At the HSE level, GeSbTe3 (P21/m) (remark: doubtful) shows a density of states within about 0.2 eV of the Fermi level of 0.470 states/eV per atom.